crystal, symmetry, theory, calculated energy gap [eV]
trigonal W₃MoSe₄Te₄, No. 156, hybrid DFT (HSE06), 0.57